[DFT-r2SCAN] Ni₃P (Cmcm, No. 63): mean phonon frequency (Ni) = 200 cm-1, mean phonon frequency (P) = 345 cm-1
[DFT-r2SCAN] cubic perovskite BaRuO3 (Pm-3m): mean phonon frequency = 279 cm-1, Debye temperature of the mean phonon frequency = 534 K, widest phonon gap = 62 cm-1, zero point energy = 51.8 meV/atom, isochoric specific heat at 298 K = 0.367 J/(g K)
[r2SCAN+rVV10] Mn2VS6 (C2/m): mean phonon frequency (Mn) = 228 cm-1, mean phonon frequency (V) = 165 cm-1, mean phonon frequency (S) = 260 cm-1
[DFT-r2SCAN] Sr₂Bi₂Ti₂OF₂ (I4/mmm, No. 139): mean phonon frequency = 190 cm-1, Debye temperature of the mean phonon frequency = 365 K, widest phonon gap = 42 cm-1, zero point energy = 35.3 meV/atom, isochoric specific heat at 298 K = 0.277 J/(g K)
[r2SCAN+rVV10] Ge₃AsP₂ (C2/m, No. 12): mean phonon frequency (Ge) = 193 cm-1, mean phonon frequency (As) = 168 cm-1, mean phonon frequency (P) = 286 cm-1
[r2SCAN+U] UVO₅ (Pbcm, No. 57): mean phonon frequency (U) = 147 cm-1, mean phonon frequency (V) = 352 cm-1, mean phonon frequency (O) = 399 cm-1
[r2SCAN+rVV10] ScSiSe3 (R-3): mean phonon frequency (Sc) = 201 cm-1, mean phonon frequency (Si) = 372 cm-1, mean phonon frequency (Se) = 144 cm-1
[r2SCAN+U] CoPtIrO₆ (P3̄1c, No. 163): mean phonon frequency (Co) = 179 cm-1, mean phonon frequency (Pt) = 192 cm-1, mean phonon frequency (Ir) = 192 cm-1, mean phonon frequency (O) = 476 cm-1
[r2SCAN+rVV10] In7AlP8 (F-43m): mean phonon frequency (In) = 123 cm-1, mean phonon frequency (Al) = 288 cm-1, mean phonon frequency (P) = 295 cm-1
[r2SCAN+U] Nd2Mo2O7 (I41/a): mean phonon frequency (Nd) = 128 cm-1, mean phonon frequency (Mo) = 236 cm-1, mean phonon frequency (O) = 414 cm-1
[DFT-r2SCAN] YO₂ (P1̄, No. 2): mean phonon frequency (Y) = 190 cm-1, mean phonon frequency (O) = 397 cm-1
[DFT-r2SCAN] SnNb₂O₆ (R3m, No. 160): mean phonon frequency (Sn) = 106 cm-1, mean phonon frequency (Nb) = 249 cm-1, mean phonon frequency (O) = 413 cm-1
[DFT-r2SCAN] HgAs₂O₆ (P3̄1m, No. 162): mean phonon frequency (Hg) = 82 cm-1, mean phonon frequency (As) = 312 cm-1, mean phonon frequency (O) = 501 cm-1
[r2SCAN+rVV10] BaMgS₂ (Pmmn, No. 59): mean phonon frequency (Ba) = 84 cm-1, mean phonon frequency (Mg) = 255 cm-1, mean phonon frequency (S) = 209 cm-1
[DFT-r2SCAN] AgSc(CO₃)₂ (C2/c, No. 15): mean phonon frequency (Ag) = 83 cm-1, mean phonon frequency (Sc) = 258 cm-1, mean phonon frequency (C) = 1002 cm-1, mean phonon frequency (O) = 509 cm-1
[r2SCAN+rVV10] BaCaMgSbAs (Cmc2₁, No. 36): mean phonon frequency (Ba) = 78 cm-1, mean phonon frequency (Ca) = 164 cm-1, mean phonon frequency (Mg) = 231 cm-1, mean phonon frequency (Sb) = 101 cm-1, mean phonon frequency (As) = 130 cm-1
[DFT-r2SCAN] Rb₂CuV₂O₄(PO₄)₂ (P2₁/c, No. 14): mean phonon frequency (Rb) = 72 cm-1, mean phonon frequency (Cu) = 210 cm-1, mean phonon frequency (V) = 376 cm-1, mean phonon frequency (P) = 636 cm-1, mean phonon frequency (O) = 485 cm-1
[DFT-r2SCAN] Ba2BiVO6 (Cmc21): mean phonon frequency (Ba) = 99 cm-1, mean phonon frequency (Bi) = 110 cm-1, mean phonon frequency (V) = 415 cm-1, mean phonon frequency (O) = 379 cm-1
[r2SCAN+U+rVV10] CoO₂ (C2/m, No. 12): mean phonon frequency (Co) = 348 cm-1, mean phonon frequency (O) = 509 cm-1
[DFT-r2SCAN] AgZn2AlSe4 (I-42m): mean phonon frequency (Ag) = 80 cm-1, mean phonon frequency (Zn) = 138 cm-1, mean phonon frequency (Al) = 314 cm-1, mean phonon frequency (Se) = 156 cm-1
[DFT-r2SCAN] Ba3SrSi2 (Pmc21): mean phonon frequency (Ba) = 72 cm-1, mean phonon frequency (Sr) = 78 cm-1, mean phonon frequency (Si) = 175 cm-1
[DFT-r2SCAN] Y₂FeC₄ (Ibam, No. 72): mean phonon frequency = 435 cm-1, Debye temperature of the mean phonon frequency = 835 K, widest phonon gap = 606 cm-1, zero point energy = 81.0 meV/atom, isochoric specific heat at 298 K = 0.440 J/(g K)
[DFT-r2SCAN] ordered CuIn₀.₅Ga₀.₅Se₂ (I4̄2m, No. 121): mean phonon frequency = 145 cm-1, Debye temperature of the mean phonon frequency = 278 K, widest phonon gap = 13 cm-1, zero point energy = 27.0 meV/atom, isochoric specific heat at 298 K = 0.303 J/(g K)
[DFT-r2SCAN] AgSc₅S₈ (F4̄3m, No. 216): mean phonon frequency (Ag) = 84 cm-1, mean phonon frequency (Sc) = 209 cm-1, mean phonon frequency (S) = 237 cm-1
[r2SCAN+rVV10] NbSe₃ (P2₁/m, No. 11): mean phonon frequency (Nb) = 196 cm-1, mean phonon frequency (Se) = 161 cm-1
[DFT-r2SCAN] La₂PtO₄ (Cmce, No. 64): mean phonon frequency (La) = 144 cm-1, mean phonon frequency (Pt) = 130 cm-1, mean phonon frequency (O) = 380 cm-1
[DFT-r2SCAN] Mg₃BN₃ (P4/mmm, No. 123): mean phonon frequency (Mg) = 304 cm-1, mean phonon frequency (B) = 774 cm-1, mean phonon frequency (N) = 525 cm-1
[DFT-r2SCAN] half-Heusler TmNiSb: mean phonon frequency (Tm) = 117 cm-1, mean phonon frequency (Ni) = 167 cm-1, mean phonon frequency (Sb) = 142 cm-1
[r2SCAN+rVV10] IrAsS₄ (C2/m, No. 12): mean phonon frequency (Ir) = 162 cm-1, mean phonon frequency (As) = 192 cm-1, mean phonon frequency (S) = 289 cm-1
[r2SCAN+rVV10] Rb₃InS₃ (C2/m, No. 12): mean phonon frequency (Rb) = 72 cm-1, mean phonon frequency (In) = 130 cm-1, mean phonon frequency (S) = 192 cm-1
[DFT-r2SCAN] K₄GeO₄ (P1̄, No. 2): mean phonon frequency (K) = 136 cm-1, mean phonon frequency (Ge) = 283 cm-1, mean phonon frequency (O) = 375 cm-1
[r2SCAN+U] Ca₂NiTiO₆ (R3̄, No. 148): mean phonon frequency (Ca) = 198 cm-1, mean phonon frequency (Ni) = 363 cm-1, mean phonon frequency (Ti) = 297 cm-1, mean phonon frequency (O) = 419 cm-1